Simulation summary

1. RuO(CH3)F3* fragmentation step giving RuOF3* + CH3* on an Ru(0001) slab: optB88-vdW//rev-vdW-DF2 (remark: the same calculation in rev-vdW-DF2 missed its lab check; further bonds break past the saddle) reaction barrier measured from the adsorbed reactant 0.51 eV
2. formation of Mo((CH3)3CN)* and CH3C(CH2)(CH3)N* from the adsorbed Mo(CH3C(CH2)(CH3)N)((CH3)3CN) complex on Mo(321): r2SCAN+rVV10//rev-vdW-DF2 (remark: the same calculation in rev-vdW-DF2 missed its lab check) reaction barrier measured from the adsorbed reactant 1.52 eV